DFT results

Crystal & Symmetry & Case & Theory & Remark & Result \\
\hline
a free-standing (111) film of 5 cation layers cut from polar orthorhombic (Pca21) ZrO2 & - & polar axis c, with 1 H2O taken up on each face and 1 × (H⁺ taken off on the positive face and H⁺ added on the negative face) per 46 Å² cell & LDA on r2SCAN+rVV10 geometries & not checked against measurements & E_surf (mean of both faces, relative to the crystal and free H2O at 0 K) 0.80 J/m^2; E_rel w.r.t. monoclinic P21/c bulk and H2O(g) at 0 K 269.4 meV per cation; parent-crystal ΔE vs. bulk monoclinic (P21/c) 40.1 meV per cation; H2O adsorption energy per cell relative to the bare film (negative = favorable) -4.175 eV \\
a free-standing (100) film of 6 cation layers cut from antipolar orthorhombic (Pbca) Hf0.5Zr0.5O2 & - & indexed on a 10.0 × 5.2 × 5.1 Å cell, Hf and Zr in alternate planes, at -3% biaxial strain, bare & LDA on r2SCAN+rVV10 geometries & not checked against measurements; it may have no barrier to the lower form; only metastable & E_surf (mean of both faces, relative to the equally strained crystal) 2.25 J/m^2; E − E_bulk(monoclinic P21/c, unstrained) 645.5 meV per cation; magnitude of the vacuum potential step across the slab 0.02 eV \\
slab model of the tetragonal HfO2 (110) surface (P42/nmc, free-standing, 12 cation layers) & - & indices defined for lattice constants 3.6, 3.6, 5.2 Å, nothing adsorbed & LDA on r2SCAN+rVV10 geometries & not checked against measurements; it may have no barrier to the lower form; only metastable & E_surf (mean of both faces) 2.07 J/m^2; energy above the bulk monoclinic (P21/c) polymorph 394.9 meV per cation; magnitude of the vacuum potential step across the slab 0.01 eV \\
PdAl (110) surface & P213 & outer planes as cut: Pd/Pd/AlPd/Al at depths of 0.0/0.3/1.0/1.7 Å & rev-vdW-DF2 & not checked against measurements & E_surf (at mid-range chemical potentials) 2.11 J/m^2; E_surf (Al-poor limit) 1.89 J/m^2; E_surf (Al-rich limit) 2.32 J/m^2 \\
a free-standing (-201) film of 8 cation layers cut from β (C2/m) Ga2O3 & - & indexed on a 12.2 × 3.0 × 5.8 Å cell, bare & r2SCAN+rVV10 & not checked against measurements & E_surf (mean of both faces) 1.30 J/m^2; energy relative to the bulk β (C2/m) phase 226.8 meV per cation; magnitude of the vacuum potential step across the slab 0.00 eV \\
Pd2Si & P-62m & (10-11) surface, outer planes as cut: Pd/Pd/Si/PdSi at depths of 0.0/0.5/0.7/1.2 Å & RPBE//rev-vdW-DF2 & not checked against measurements & E_surf (at mid-range chemical potentials) 1.19 J/m^2 \\
free-standing (100) film of 4 cation layers cut from body-centred tetragonal (P42/mnm) GaN & - & indices defined for lattice constants 5.5, 5.5, 3.2 Å, nothing adsorbed & r2SCAN+rVV10 & not checked against measurements & E_surf (mean of both faces) 1.48 J/m^2; energy above the bulk wurtzite phase (P63mc) 529.5 meV per cation; energy of the crystal that it was cut from relative to the bulk wurtzite (P63mc) phase 125.9 meV per cation; magnitude of the vacuum potential step across the slab 0.00 eV \\
IrSi (102) surface & Pnma & outer planes as cut: Si/Ir/Si/Ir at depths of 0.0/0.1/0.4/1.0 Å, axes: 5.6 × 3.3 × 6.3 Å & optB88-vdW//rev-vdW-DF2 & not checked against measurements & E_surf 2.71 J/m^2 \\